Relaxed structures from a DFT study of interstitial H near the interface of SiO2 on Ge(001)

They can include metastable forms and reference structures, such as a clean host or a free molecule. Learned potentials proposed many of the starting structures, and made any amorphous part.

A periodic cell (Ge96H5O71Si30, net moment 1 μB), relaxed in r2SCAN:
202
Lattice="11.3532 0 0 0 11.3532 0 -0.0758 -0.4005 28.642" pbc="T T T"
O 11.268 5.686 0.377
O 5.527 11.267 0.37
Ge 6.955 6.922 0.769
Ge 10.214 4.371 0.917
Ge 9.816 10.104 0.852
Ge 6.634 1.117 1.059
Ge 1.922 1.872 1.085
Ge 3.58 3.708 1.052
Ge 4.382 10.107 1.061
Ge 0.999 6.839 1.182
Ge 8.368 5.481 2.174
Ge 11.339 2.74 2.333
Ge 5.595 8.373 2.258
Ge 11.033 8.531 2.307
Ge 8.349 11.283 2.334
Ge 2.74 -0.034 2.389
Ge 5.395 2.738 2.369
Ge 2.64 5.509 2.4
Ge 9.814 1.343 3.702
Ge 6.954 4.124 3.671
Ge 4.143 6.966 3.685
Ge 9.729 6.965 3.689
Ge 1.249 9.839 3.688
Ge 6.992 9.784 3.746
Ge 4.142 1.285 3.886
Ge 1.274 4.143 3.882
Ge 8.389 2.743 5.124
Ge 5.571 5.564 5.116
Ge 2.701 8.406 5.088
Ge 11.224 11.26 5.132
Ge 11.168 5.59 5.17
Ge 8.38 8.365 5.165
Ge 5.574 11.189 5.202
Ge 2.713 2.715 5.251
Ge 9.825 9.806 6.55
Ge 1.273 1.291 6.601
Ge 7.005 1.294 6.566
Ge 4.169 4.153 6.583
Ge 9.778 4.16 6.579
Ge 1.293 6.995 6.552
Ge 6.96 6.966 6.576
Ge 4.106 9.788 6.569
Ge 5.583 2.716 7.987
Ge 11.22 2.739 7.974
Ge 2.726 5.57 7.97
Ge 8.38 5.565 8.004
Ge 5.54 8.379 7.97
Ge 11.245 8.409 7.992
Ge 2.702 11.219 7.988
Ge 8.416 11.223 7.973
Ge 4.149 1.28 9.387
Ge 9.831 1.304 9.375
Ge 1.316 4.134 9.392
Ge 6.995 4.131 9.422
Ge 4.149 6.969 9.399
Ge 9.821 6.976 9.414
Ge 1.302 9.821 9.429
Ge 6.97 9.801 9.372
Ge 5.567 -0.143 10.804
Ge 11.239 -0.076 10.813
Ge 2.739 2.696 10.809
Ge 8.426 2.692 10.803
Ge 5.569 5.55 10.817
Ge 11.262 5.55 10.816
Ge 2.755 8.401 10.801
Ge 8.386 8.41 10.811
Ge 7.013 1.258 12.204
Ge 4.18 4.099 12.218
Ge 9.865 4.08 12.218
Ge 1.354 6.988 12.197
Ge 6.973 6.984 12.243
Ge 9.787 9.882 12.196
Ge 1.325 1.295 12.266
Ge 4.16 9.801 12.254
Ge 11.275 8.497 13.5
Ge 5.631 2.666 13.613
Ge 2.775 5.534 13.597
Ge 8.426 5.515 13.562
Ge 2.727 -0.157 13.683
Ge 8.374 -0.121 13.71
Ge 11.27 2.692 13.715
Ge 5.549 8.387 13.71
Ge 9.917 6.982 14.802
Ge 4.178 1.276 15.037
Ge 7.065 4.082 15.013
Ge 1.324 4.211 15.075
Ge 4.115 6.955 15.11
Ge 1.32 9.76 15.109
Ge 9.825 1.268 15.153
Ge 6.962 9.783 15.163
Ge 0.369 6.179 16.207
Ge 3.041 3.002 16.299
Ge 8.694 8.437 16.264
Ge 8.799 3.074 16.416
Ge 5.471 5.319 16.351
Ge 2.215 7.86 16.356
Ge 5.545 -0.084 16.534
Ge 10.987 10.904 16.498
H 9.882 4.144 16.55
O 9.94 9.528 16.849
O 4.219 4.191 16.892
O 6.659 1.007 17.376
O 8.317 7.553 17.742
O 2.49 2.323 17.85
O 6.39 5.697 17.835
O 10.882 6.031 17.776
H 2.51 8.2 17.812
O 4.601 10.475 17.833
O 8.416 2.728 18.12
O 5.808 8.178 18.055
O 11.268 -0.005 18.198
Si 6.952 7.089 18.451
Si 7.095 1.945 18.625
O 1.333 4.511 18.727
Si 5.197 9.408 18.903
O 5.94 2.987 19.019
Si 2.286 3.279 19.133
Si 0.22 5.59 19.167
O 8.969 10.501 19.373
Si 10.572 10.725 19.528
O 3.634 3.951 19.688
O 0.916 6.889 19.844
O 6.382 10.041 19.78
O 4.068 8.804 19.871
O 11.168 9.272 19.903
O 7.372 1.1 19.967
O 10.497 4.916 20.148
O 7.249 7.058 20.063
Si 5.137 3.737 20.178
Si 7.66 10.891 20.232
O 1.671 2.414 20.352
O 5.676 5.192 20.549
O 10.857 0.401 20.74
Si 0.594 8.181 20.765
O 9.581 2.659 21.228
Si 6.943 5.919 21.19
O 8.169 4.881 21.298
Si 3.498 8.357 21.308
O 1.958 8.854 21.339
Si 9.651 4.271 21.352
O 3.45 6.738 21.474
O 5.161 2.935 21.587
O 7.892 10.641 21.804
Si 10.479 1.47 21.879
Si 1.671 2.902 21.899
O 1.735 4.549 21.852
O 11.134 7.623 22.061
Si 2.737 5.683 22.486
O 4.417 9.048 22.452
O 0.407 2.175 22.561
O 6.575 6.442 22.694
O 2.925 2.418 22.781
O 10.384 4.598 22.764
Si 4.303 3.248 22.927
O 9.736 0.678 23.077
Si 8.255 0.063 23.176
O 3.933 4.816 23.172
O 7.26 1.311 23.428
O 4.976 0.106 23.523
O 1.84 6.589 23.49
Si 0.422 7.399 23.541
Si 4.524 9.935 23.803
O 0.64 8.88 24.144
Si 5.866 1.251 24.232
O 5.142 2.689 24.166
Si 9.982 5.149 24.222
O 8.391 5.324 24.174
Si 7.147 6.328 24.22
O 3.052 10.005 24.412
O 8.088 10.358 24.38
O 10.753 6.549 24.458
O 7.687 7.78 24.659
O 5.628 9.337 24.836
Si 1.71 9.548 25.14
Si 7.219 9.241 25.155
O 6.187 5.725 25.404
O 10.277 4.136 25.459
O 6.137 0.976 25.812
O 1.076 10.85 25.866
O 8.339 2.412 26.087
O 2.086 8.408 26.219
Si 9.231 3.668 26.608
H 9.806 8.141 26.742
O 7.58 9.367 26.739
Si 6.905 2.032 26.773
O 6.043 3.422 26.848
Si 6.565 4.965 26.808
O 8.197 4.88 26.974
Si 0.73 -0.21 27.417
O 10.491 0.107 27.588
Si 8.717 8.601 27.633
H 10.216 1.034 27.661
Si 2.143 8.563 27.818
O 1.593 1.019 28.006
O 9.955 3.159 27.969
O 5.945 5.728 28.105
O 7.228 1.443 28.231
O 3.63 9.036 28.219
O 1.065 9.75 28.229
H 3.865 3.635 28.252
O 8.083 7.348 28.419
O 1.776 7.146 28.453

A periodic cell (Ge96H5O71Si30, charge -1), relaxed in r2SCAN:
202
Lattice="11.3532 0 0 0 11.3532 0 -0.0758 -0.4005 28.642" pbc="T T T"
O 11.239 5.69 0.415
O 5.443 11.315 0.381
Ge 6.96 6.978 0.79
Ge 10.022 10.437 0.788
Ge 10.178 4.38 0.95
Ge 6.592 1.115 1.097
Ge 1.838 1.855 1.085
Ge 3.507 3.702 1.061
Ge 4.346 10.115 1.084
Ge 0.939 6.887 1.199
Ge 8.326 5.495 2.194
Ge 10.934 8.614 2.231
Ge 5.561 8.384 2.285
Ge 8.3 11.205 2.294
Ge 5.339 2.749 2.376
Ge 11.271 2.719 2.355
Ge 2.576 5.523 2.402
Ge 2.675 11.311 2.392
Ge 9.712 1.317 3.687
Ge 6.903 4.133 3.679
Ge 4.093 6.967 3.687
Ge 9.711 7.004 3.664
Ge 1.182 9.819 3.676
Ge 6.941 9.803 3.772
Ge 4.084 1.287 3.882
Ge 1.216 4.143 3.882
Ge 8.342 2.748 5.127
Ge 5.528 5.575 5.12
Ge 2.654 8.415 5.087
Ge 11.169 11.265 5.111
Ge 2.663 2.72 5.249
Ge 11.117 5.606 5.16
Ge 8.342 8.37 5.161
Ge 5.513 11.197 5.213
Ge 1.251 6.997 6.547
Ge 9.786 9.811 6.545
Ge 1.221 1.29 6.59
Ge 6.956 1.302 6.566
Ge 4.126 4.155 6.579
Ge 9.735 4.171 6.574
Ge 6.926 6.975 6.576
Ge 4.056 9.792 6.577
Ge 5.541 2.722 7.988
Ge 11.178 2.744 7.963
Ge 2.687 5.574 7.966
Ge 8.341 5.57 8.004
Ge 5.504 8.387 7.967
Ge 11.207 8.414 7.988
Ge 2.65 11.224 7.986
Ge 8.376 11.229 7.967
Ge 4.108 1.281 9.382
Ge 9.796 1.308 9.369
Ge 1.279 4.135 9.385
Ge 6.96 4.133 9.421
Ge 4.118 6.971 9.393
Ge 9.785 6.98 9.41
Ge 1.263 9.823 9.43
Ge 6.935 9.807 9.37
Ge 5.532 -0.137 10.801
Ge 11.204 -0.073 10.81
Ge 2.706 2.7 10.803
Ge 8.394 2.693 10.799
Ge 5.538 5.555 10.814
Ge 11.229 5.553 10.81
Ge 2.726 8.403 10.793
Ge 8.355 8.415 10.806
Ge 6.985 1.26 12.202
Ge 4.153 4.1 12.212
Ge 9.837 4.079 12.213
Ge 1.33 6.987 12.187
Ge 6.947 6.987 12.237
Ge 4.13 9.802 12.249
Ge 9.758 9.883 12.193
Ge 1.3 1.297 12.261
Ge 11.257 8.498 13.487
Ge 5.611 2.675 13.61
Ge 2.748 5.533 13.59
Ge 8.405 5.52 13.557
Ge 2.703 -0.153 13.682
Ge 8.345 -0.124 13.706
Ge 11.247 2.692 13.709
Ge 5.524 8.389 13.703
Ge 9.913 6.976 14.791
Ge 4.169 1.275 15.033
Ge 7.046 4.093 15.015
Ge 9.804 1.263 15.143
Ge 1.304 4.207 15.072
Ge 4.092 6.956 15.096
Ge 1.293 9.761 15.103
Ge 6.942 9.773 15.162
Ge 0.365 6.18 16.206
Ge 8.681 8.419 16.246
Ge 3.027 2.997 16.289
Ge 5.443 5.326 16.349
Ge 2.2 7.867 16.343
Ge 8.794 3.08 16.398
Ge 5.549 -0.076 16.531
H 9.875 4.153 16.522
Ge 10.953 10.895 16.495
O 4.205 4.184 16.888
O 9.893 9.532 16.865
O 6.682 0.997 17.377
O 8.329 7.467 17.695
O 10.917 6.046 17.797
H 2.496 8.206 17.8
O 4.607 10.499 17.844
O 2.5 2.323 17.851
O 6.315 5.713 17.86
O 5.881 8.24 18.007
O 8.441 2.73 18.109
O 11.238 -0.011 18.195
Si 6.953 7.09 18.432
Si 7.135 1.93 18.623
O 1.403 4.545 18.721
Si 5.222 9.419 18.889
O 5.981 2.966 19.037
Si 2.325 3.289 19.13
Si 0.283 5.61 19.174
O 8.988 10.419 19.436
Si 10.586 10.712 19.543
O 3.682 3.93 19.7
O 4.094 8.738 19.807
O 6.373 10.06 19.806
O 0.98 6.909 19.853
O 11.257 9.296 19.928
O 7.445 1.083 19.956
O 7.234 7.079 20.046
Si 5.183 3.717 20.198
O 10.58 4.919 20.163
O 1.686 2.43 20.339
Si 7.677 10.871 20.262
O 5.728 5.165 20.58
O 10.858 0.421 20.728
Si 0.674 8.196 20.789
O 9.596 2.685 21.22
Si 6.981 5.942 21.191
O 8.24 4.944 21.277
Si 3.586 8.34 21.286
Si 9.702 4.294 21.354
O 2.05 8.852 21.362
O 3.512 6.727 21.496
O 5.199 2.907 21.602
O 1.776 4.552 21.848
O 7.882 10.648 21.841
Si 10.49 1.49 21.87
Si 1.694 2.908 21.889
O 11.199 7.635 22.073
O 4.607 9.048 22.331
O 0.426 2.185 22.545
Si 2.78 5.675 22.499
O 6.629 6.474 22.693
O 2.945 2.405 22.763
O 10.431 4.591 22.772
Si 4.327 3.224 22.934
O 9.752 0.701 23.066
Si 8.286 0.063 23.21
O 3.967 4.794 23.179
O 7.281 1.297 23.487
O 1.877 6.573 23.501
O 5.006 0.075 23.564
Si 0.459 7.387 23.563
Si 4.658 9.86 23.74
O 8.416 5.29 24.149
O 5.142 2.66 24.183
Si 10.008 5.13 24.232
Si 7.208 6.338 24.219
O 0.676 8.856 24.189
Si 5.879 1.231 24.28
O 3.163 9.76 24.26
O 8.182 10.35 24.406
O 10.78 6.53 24.459
O 7.817 7.76 24.663
O 5.753 9.281 24.783
Si 1.854 9.466 25.107
Si 7.334 9.213 25.181
O 6.222 5.758 25.388
O 10.288 4.12 25.471
O 1.414 10.857 25.794
O 6.13 0.994 25.865
O 8.327 2.431 26.124
O 2.202 8.325 26.192
Si 9.235 3.684 26.632
Si 6.891 2.068 26.818
Si 6.587 5.015 26.81
O 7.636 9.353 26.763
O 6.049 3.475 26.861
H 9.846 8.151 26.866
O 10.557 0.067 27.003
O 8.218 4.92 26.963
Si 0.784 -0.219 27.263
H 10.187 0.875 27.378
Si 2.16 8.528 27.79
Si 8.79 8.697 27.761
O 1.477 1.032 28.009
O 9.941 3.185 27.996
O 5.977 5.813 28.083
O 1.084 9.739 28.089
O 7.186 1.486 28.28
H 3.819 3.645 28.27
O 3.632 8.991 28.25
O 1.733 7.136 28.445
O 8.129 7.443 28.552

A periodic cell (Ge96H5O71Si30, charge -1), relaxed in r2SCAN:
202
Lattice="11.3532 0 0 0 11.3532 0 -0.0758 -0.4005 28.642" pbc="T T T"
O 11.251 5.584 0.34
O 5.62 11.235 0.413
Ge 10.01 4.277 0.733
Ge 9.787 10.142 0.703
Ge 7.16 6.796 0.86
Ge 6.718 1.123 1.05
Ge 3.617 3.696 1.085
Ge 1.004 6.686 1.148
Ge 4.509 10.051 1.119
Ge 1.941 1.877 1.204
Ge 11.152 8.565 2.187
Ge 11.33 2.865 2.325
Ge 5.727 8.315 2.287
Ge 2.862 -0.027 2.439
Ge 8.44 -0.032 2.352
Ge 5.495 2.785 2.355
Ge 8.575 5.488 2.376
Ge 2.66 5.471 2.459
Ge 9.934 1.376 3.711
Ge 7.016 4.175 3.726
Ge 4.195 6.957 3.692
Ge 9.828 7.109 3.731
Ge 1.327 9.848 3.671
Ge 7.1 9.785 3.757
Ge 4.269 1.319 3.901
Ge 1.323 4.111 3.941
Ge 8.456 2.749 5.13
Ge 2.762 8.412 5.09
Ge 11.293 11.257 5.143
Ge 5.601 5.566 5.16
Ge 11.254 5.655 5.169
Ge 8.487 8.446 5.238
Ge 5.686 11.212 5.208
Ge 2.815 2.728 5.284
Ge 1.352 1.301 6.603
Ge 7.089 1.319 6.598
Ge 4.226 4.171 6.647
Ge 9.843 4.207 6.56
Ge 1.364 7.021 6.585
Ge 7.025 6.997 6.574
Ge 4.178 9.814 6.556
Ge 9.903 9.864 6.626
Ge 8.485 -0.078 8.029
Ge 5.657 2.733 8.02
Ge 11.287 2.778 7.959
Ge 2.779 5.597 8.012
Ge 8.439 5.592 8.008
Ge 5.602 8.406 7.974
Ge 11.316 8.433 8.028
Ge 2.774 11.237 7.997
Ge 4.206 1.303 9.409
Ge 9.895 1.371 9.397
Ge 1.359 4.165 9.417
Ge 7.06 4.162 9.44
Ge 4.206 7.008 9.418
Ge 9.874 7.002 9.432
Ge 7.022 9.83 9.39
Ge 1.368 9.854 9.45
Ge 5.616 -0.122 10.828
Ge 11.295 -0.03 10.818
Ge 2.783 2.722 10.824
Ge 8.485 2.739 10.836
Ge 5.623 5.581 10.825
Ge 11.3 5.574 10.846
Ge 2.81 8.437 10.827
Ge 8.435 8.438 10.828
Ge 7.06 1.291 12.219
Ge 4.226 4.133 12.222
Ge 1.389 7.033 12.213
Ge 9.828 9.937 12.2
Ge 1.362 1.331 12.287
Ge 9.902 4.119 12.264
Ge 7.015 7.013 12.256
Ge 4.204 9.836 12.286
Ge 11.302 8.554 13.513
Ge 5.663 2.687 13.624
Ge 8.449 5.548 13.594
Ge 2.819 5.574 13.594
Ge 2.757 -0.118 13.701
Ge 8.417 -0.077 13.738
Ge 11.3 2.72 13.745
Ge 5.595 8.413 13.725
Ge 9.927 7.042 14.807
Ge 7.088 4.096 15.035
Ge 4.197 1.314 15.06
Ge 1.361 4.251 15.061
Ge 4.159 6.982 15.119
Ge 1.35 9.809 15.135
Ge 9.857 1.309 15.21
Ge 6.995 9.815 15.179
Ge 0.413 6.237 16.147
Ge 3.051 3.05 16.311
Ge 2.256 7.896 16.347
Ge 8.717 8.485 16.312
Ge 5.486 5.328 16.361
Ge 5.534 -0.087 16.542
Ge 8.796 3.099 16.482
Ge 11.025 10.944 16.554
H 9.867 4.175 16.663
O 9.984 9.558 16.886
O 4.212 4.239 16.953
O 6.634 1.01 17.394
O 10.884 6.166 17.696
O 2.387 2.362 17.82
O 6.474 5.716 17.8
O 8.272 7.695 17.826
H 2.508 8.19 17.825
O 4.576 10.473 17.84
O 5.689 8.126 18.108
O 8.359 2.737 18.175
O 11.294 0.01 18.27
Si 6.919 7.121 18.474
Si 7.023 1.959 18.645
O 1.282 4.592 18.693
Si 5.146 9.408 18.927
O 5.848 2.997 18.996
Si 2.148 3.299 19.109
Si 0.096 5.612 19.095
O 8.92 10.631 19.336
Si 10.523 10.753 19.563
O 3.51 3.854 19.745
O 10.264 4.819 19.84
O 6.382 10.012 19.75
O 11.008 9.256 19.932
O 7.234 1.119 20.005
O 0.692 6.843 19.957
O 4.029 8.894 19.959
O 7.186 7.06 20.091
Si 5.042 3.738 20.16
Si 7.608 10.921 20.226
O 1.425 2.479 20.3
O 5.514 5.239 20.439
O 10.807 0.367 20.829
Si 0.441 8.189 20.816
Si 9.498 4.245 21.13
Si 6.803 5.876 21.144
O 9.489 2.628 21.177
O 7.981 4.772 21.152
Si 3.374 8.372 21.334
O 1.837 8.862 21.295
O 3.349 6.745 21.425
O 5.161 2.996 21.598
O 1.631 4.579 21.845
O 7.866 10.632 21.787
Si 10.381 1.482 21.911
Si 1.541 2.938 21.856
O 11.034 7.736 22.177
O 10.315 4.782 22.417
Si 2.658 5.696 22.459
O 0.297 2.225 22.58
O 2.85 2.417 22.629
O 4.169 9.008 22.59
O 6.425 6.325 22.668
Si 4.214 3.246 22.891
O 9.591 0.743 23.115
O 3.837 4.811 23.149
Si 8.129 0.065 23.179
O 7.061 1.26 23.372
O 4.771 0.073 23.537
O 1.808 6.633 23.471
Si 0.37 7.389 23.61
Si 9.941 5.097 23.947
Si 4.317 9.926 23.916
O 8.373 5.354 23.974
Si 5.693 1.204 24.225
O 4.972 2.645 24.164
Si 7.094 6.279 24.165
O 10.75 6.404 24.435
O 0.561 8.791 24.369
O 7.943 10.355 24.379
O 7.539 7.782 24.521
O 2.879 10.073 24.614
O 10.213 3.825 24.886
O 5.48 9.332 24.886
Si 7.082 9.205 25.128
Si 1.615 9.453 25.388
O 6.333 5.627 25.457
O 6.002 0.884 25.788
O 8.316 2.095 25.87
Si 9.388 3.281 26.163
O 2.186 8.286 26.345
O 0.838 10.58 26.259
H 9.757 8.119 26.624
Si 6.927 1.863 26.698
O 8.463 4.533 26.732
O 7.485 9.23 26.704
O 6.169 3.298 26.796
Si 6.827 4.785 26.791
O 10.58 2.639 27.062
H 10.333 1.863 27.579
Si 8.69 8.529 27.567
Si 2.397 8.326 27.944
Si 0.806 10.851 27.865
O 7.318 1.279 28.139
O 1.669 0.822 28.171
O 6.314 5.489 28.157
H 3.889 3.651 28.287
O 3.896 8.8 28.289
O 8.212 7.277 28.446
O 10.695 -0.3 28.533
O 2.023 6.882 28.513
O 1.398 9.483 28.551

A periodic cell (Ge96H5O71Si30, charge -1), relaxed in r2SCAN:
202
Lattice="11.3532 0 0 0 11.3532 0 -0.0758 -0.4005 28.642" pbc="T T T"
O 0.016 5.731 0.395
O 5.689 11.304 0.389
Ge 9.816 10.11 0.598
Ge 6.945 6.766 0.746
Ge 10.315 4.381 0.865
Ge 4.582 10.092 1.029
Ge 6.716 1.223 1.115
Ge 2.051 1.85 1.108
Ge 3.74 3.659 1.086
Ge 1.182 6.803 1.186
Ge 8.442 5.419 2.149
Ge 11.172 8.582 2.15
Ge 8.462 11.292 2.243
Ge 0.092 2.744 2.292
Ge 5.687 8.308 2.254
Ge 2.751 5.444 2.435
Ge 2.891 11.287 2.378
Ge 5.448 2.681 2.528
Ge 9.921 1.329 3.65
Ge 9.814 7.008 3.568
Ge 1.341 9.841 3.64
Ge 7.037 4.112 3.701
Ge 4.215 6.953 3.697
Ge 7.108 9.774 3.68
Ge 1.343 4.114 3.891
Ge 4.177 1.244 3.975
Ge 8.478 2.711 5.104
Ge 5.655 5.564 5.127
Ge 11.228 5.619 5.105
Ge 2.757 8.393 5.073
Ge 8.482 8.366 5.119
Ge 11.313 11.254 5.103
Ge 5.679 11.151 5.189
Ge 2.748 2.693 5.297
Ge 9.852 4.169 6.536
Ge 1.347 6.988 6.535
Ge 4.182 9.768 6.55
Ge 9.903 9.804 6.525
Ge 1.314 1.276 6.627
Ge 7.086 1.275 6.555
Ge 4.236 4.147 6.579
Ge 7.045 6.981 6.556
Ge 5.648 2.701 7.973
Ge 11.264 2.75 7.971
Ge 2.78 5.563 7.959
Ge 8.446 5.56 7.98
Ge 5.606 8.368 7.964
Ge 11.305 8.404 7.98
Ge 2.774 11.206 7.978
Ge 8.487 11.21 7.966
Ge 4.204 1.277 9.382
Ge 9.875 1.313 9.372
Ge 1.366 4.136 9.391
Ge 7.049 4.131 9.403
Ge 4.199 6.966 9.391
Ge 9.873 6.975 9.403
Ge 1.358 9.818 9.417
Ge 7.024 9.799 9.366
Ge 5.616 -0.147 10.801
Ge 11.288 -0.072 10.801
Ge 2.782 2.691 10.805
Ge 8.463 2.695 10.801
Ge 5.612 5.542 10.805
Ge 11.306 5.553 10.815
Ge 2.799 8.4 10.797
Ge 8.432 8.405 10.807
Ge 7.049 1.262 12.203
Ge 4.215 4.1 12.213
Ge 9.898 4.086 12.216
Ge 1.385 7.002 12.199
Ge 7.007 6.981 12.234
Ge 9.826 9.892 12.19
Ge 1.359 1.297 12.268
Ge 4.193 9.807 12.252
Ge 11.301 8.511 13.512
Ge 5.653 2.656 13.611
Ge 2.804 5.543 13.587
Ge 8.451 5.516 13.565
Ge 2.752 -0.155 13.69
Ge 8.41 -0.11 13.713
Ge 11.293 2.696 13.717
Ge 5.577 8.385 13.699
Ge 9.923 7.001 14.808
Ge 4.191 1.285 15.049
Ge 7.079 4.077 15.006
Ge 1.34 4.229 15.059
Ge 4.135 6.964 15.105
Ge 1.339 9.776 15.135
Ge 6.975 9.792 15.149
Ge 9.848 1.284 15.176
Ge 0.376 6.192 16.203
Ge 3.044 3.025 16.294
Ge 5.483 5.32 16.333
Ge 8.697 8.465 16.275
Ge 8.793 3.08 16.441
Ge 2.233 7.86 16.362
Ge 5.542 -0.103 16.536
Ge 11.006 10.93 16.54
H 9.87 4.151 16.599
O 9.954 9.549 16.847
O 4.208 4.224 16.904
O 6.669 0.985 17.36
O 2.416 2.339 17.813
O 6.465 5.71 17.77
O 10.848 6.067 17.752
O 8.28 7.661 17.782
H 2.529 8.177 17.825
O 4.596 10.464 17.84
O 8.373 2.731 18.136
O 5.718 8.13 18.12
O 11.254 0.006 18.25
Si 6.934 7.102 18.46
Si 7.042 1.944 18.615
O 1.292 4.552 18.692
O 5.853 2.971 18.945
Si 5.161 9.406 18.942
Si 2.187 3.278 19.107
Si 0.141 5.587 19.154
O 8.916 10.589 19.379
Si 10.521 10.734 19.565
O 3.546 3.878 19.703
O 6.375 10.023 19.784
O 0.793 6.87 19.895
O 4.025 8.886 19.945
O 11.04 9.24 19.892
O 7.261 1.124 19.979
Si 5.075 3.721 20.129
O 10.398 4.855 20.066
O 7.246 7.027 20.063
O 1.493 2.437 20.297
Si 7.607 10.928 20.261
O 5.596 5.205 20.404
O 10.829 0.344 20.823
Si 0.482 8.186 20.786
Si 6.867 5.855 21.135
O 9.534 2.607 21.212
O 8.067 4.782 21.219
Si 9.569 4.223 21.298
Si 3.387 8.402 21.346
O 1.847 8.888 21.303
O 3.358 6.775 21.449
O 5.177 2.971 21.557
O 1.647 4.559 21.807
O 7.836 10.69 21.829
Si 10.42 1.445 21.93
Si 1.582 2.912 21.852
O 11.054 7.683 22.118
Si 2.661 5.686 22.441
O 0.354 2.176 22.577
O 2.889 2.411 22.631
O 6.456 6.317 22.634
O 4.185 9.09 22.569
O 10.316 4.613 22.682
Si 4.254 3.247 22.868
O 9.643 0.699 23.133
O 3.859 4.812 23.095
Si 8.149 0.093 23.235
O 7.142 1.321 23.482
O 1.776 6.576 23.466
O 4.851 0.138 23.57
Si 0.364 7.386 23.577
Si 4.355 10 23.907
O 5.021 2.708 24.145
O 8.342 5.323 24.093
Si 9.922 5.112 24.169
Si 7.063 6.281 24.156
Si 5.749 1.28 24.321
O 0.617 8.812 24.278
O 7.966 10.351 24.407
O 10.695 6.505 24.45
O 7.543 7.788 24.453
O 2.906 10.136 24.599
O 5.483 9.336 24.869
Si 7.082 9.19 25.102
Si 1.639 9.473 25.327
O 10.252 4.077 25.362
O 6.167 5.703 25.381
O 5.983 0.96 25.863
O 8.41 2.339 26.122
O 0.826 10.566 26.214
O 2.207 8.299 26.289
O 6.152 3.306 26.645
Si 9.248 3.623 26.572
H 9.66 7.857 26.636
Si 6.596 4.824 26.725
O 7.453 9.118 26.684
Si 7.044 1.757 26.908
O 8.239 4.878 26.901
H 7.708 0.424 27.275
Si 8.644 8.432 27.544
Si 0.831 10.86 27.812
O 10.065 3.25 27.922
Si 2.487 8.379 27.873
O 5.989 5.627 28.041
O 1.694 0.845 28.086
O 3.985 8.893 28.171
H 4.115 3.584 28.313
O 2.176 6.946 28.519
O 1.484 9.517 28.504
O 10.76 -0.327 28.553
O 6.874 2.094 28.573
O 8.104 7.375 28.625
